Simulation summary

Task: estimate the r2SCAN+rVV10 result for Sc₂SeS₂ (C2/c, no. 15).
Answer: net magnetic moment 0.00 μB/atom

Task: estimate the r2SCAN meta-GGA result for Ni₉Ge (P4/mmm, no. 123).
Answer: density 9.29 g/cm³, energy above competing phases 17 meV/atom, cohesive energy 4.66 eV/atom and states at Fermi level 1.06 per eV per atom

Task: estimate the r2SCAN meta-GGA result for the (113) surface of V2Fe4BeSi (P4/mmm) (no spin).
Answer: surface energy 3.63 J/m2

Q: What does r2SCAN meta-GGA give for AlInZn₃N₄ (P2₁/c, no. 14)?
A: The computed least direct gap is 0.82 eV.

Q: What does r2SCAN meta-GGA give for Y2ZnGeO6 (Fddd)?
A: The density is 5.53 g/cm³, the energy above competing phases is 63 meV/atom and the cohesive energy is 5.87 eV/atom.

Task: estimate the r2SCAN meta-GGA result for VSc₂LiN₄ (P1̄, no. 2) (no spin).
Answer: volume 10.4 Å³/atom

Q: What does r2SCAN meta-GGA give for MgSr₃GeP₄ (C2, no. 5)?
A: The density is 3.46 g/cm³, the energy above competing phases is 56 meV/atom and the cohesive energy is 3.75 eV/atom.

Q: What does r2SCAN meta-GGA give for Al₃SrB (Pmmm, no. 47)?
A: The formation energy is -0.30 eV/atom.

Q: What does r2SCAN meta-GGA give for Ru₇La₃ (P321, no. 150)?
A: The net magnetic moment is 0.00 μB/atom.

Q: What does r2SCAN meta-GGA give for Ni₂Mn₂GeSb (I4̄2d, no. 122)?
A: The formation energy is -0.30 eV/atom.

Task: estimate the r2SCAN meta-GGA result for Ruddlesden-Popper Ba2ZrO4 (I4/mmm).
Answer: formation energy -3.38 eV/atom

Q: What does HSE06 hybrid DFT give for Ag₅Li₂F₁₂ (P1̄, no. 2)?
A: The computed band gap is 2.77 eV.

Task: estimate the r2SCAN meta-GGA result for AlIr₂Mn₄B₂ (Cmmm, no. 65).
Answer: largest atomic moment 3.52 μB, magnetisation 0.00 T, size of the spin polarisation at Fermi level 0.00 % and lead of parallel spins over the best other order -39 meV per magnetic atom

Task: estimate the r2SCAN meta-GGA result for RhMnTe (F4̄3m, no. 216).
Answer: density 8.20 g/cm³, energy above competing phases 25 meV/atom, cohesive energy 4.10 eV/atom and states at Fermi level 0.43 per eV per atom

Q: What does r2SCAN meta-GGA give for RuV₇Ba₃CsAs₈ (C2, no. 5)?
A: The formation energy is -0.77 eV/atom.

Q: What does r2SCAN meta-GGA give for In₃Cu₂La₃ (P6̄2m, no. 189)?
A: The net magnetic moment is 0.00 μB/atom.

Task: estimate the HSE06 hybrid DFT result for MgB₂C₂ (Pnnm, no. 58).
Answer: computed least direct gap 2.62 eV

Task: estimate the r2SCAN meta-GGA result for PtSrS₂ (Cmcm, no. 63).
Answer: net magnetic moment 0.00 μB/atom

Q: What does r2SCAN meta-GGA give for vaterite-type lutetium borate (C2/c, no. 15)?
A: The formation energy is -3.32 eV/atom.

Task: estimate the r2SCAN meta-GGA result for TaPd2Ge3 (Cmcm).
Answer: volume 16.2 Å³/atom

Task: estimate the r2SCAN meta-GGA result for the (201) surface plane of L10 HgPt.
Answer: work function 4.56 eV

Q: What does r2SCAN meta-GGA give for Mg₁₄AlCr₃O₄₈C₁₄ (R3, no. 146)?
A: The bulk modulus is 119 GPa.

Task: estimate the r2SCAN+rVV10 result for ZnGe₂P₂ (C2, no. 5).
Answer: density 4.46 g/cm³, energy above competing phases 8 meV/atom and cohesive energy 3.60 eV/atom

Q: What does r2SCAN meta-GGA give for IrFeY (Imma, no. 74)?
A: The shear modulus is 64 GPa and the Young's modulus is 168 GPa.

Task: estimate the r2SCAN meta-GGA result for barium sulfate (P4̄3m, no. 215).
Answer: net magnetic moment 0.00 μB/atom

Q: What does r2SCAN meta-GGA give for Zr6MnRu3Zn2O2 (R-3m)?
A: The formation energy is -1.14 eV/atom.

Experiment gives TiO2 (rutile, P42/mnm) an electronic permittivity of 7.
Task: estimate the r2SCAN meta-GGA result for titania (I4̄2d, no. 122).
Answer: electronic permittivity by r2SCAN 4.03

Q: What does r2SCAN+rVV10 give for Ge2MoO7 (P21)?
A: The volume is 10.1 Å³/atom.

Q: What does r2SCAN meta-GGA give for GaTaC (P4/nmm, no. 129)?
A: The density is 10.40 g/cm³, the cohesive energy is 6.56 eV/atom and the states at Fermi level is 0.263 per eV per atom.

Task: estimate the r2SCAN+rVV10 result for the (213̄0) surface plane of Sn₄GaSb (P6₃mc, no. 186).
Answer: surface energy 0.68 J/m2

Q: What does r2SCAN+rVV10 give for MnGeS₃ (P1̄, no. 2)?
A: The net magnetic moment is 0.00 μB/atom.

Task: estimate the r2SCAN+U+rVV10 result for Fe₇Te₂I₁₀ (C2/m, no. 12).
Answer: density 4.83 g/cm³ and energy above competing phases 96 meV/atom